First-principles data

With GGA-PBEsol, we obtain for MoN<sub>6</sub>W<sub>5</sub> in P3m1 a ΔE<sub>f</sub> of -0.23 eV atom⁻¹.